Simulation summary

Formula, Space group, Case, Method, Workfunction [eV]
(010) Au3InSbBi surface, P21/m, 4.1 Å slab, GAM, 4.13
(010) TiTaMo4 surface, Cmmm, 4.8 Å slab, PBEsol, 3.88
(001) TmAgSe2 surface, P212121, 6.8 Å slab, PBEsol+SOC, 5.83
(001) LaPdGe2 surface, Cmcm, 6.6 Å slab, r2SCAN+D3(BJ), 3.80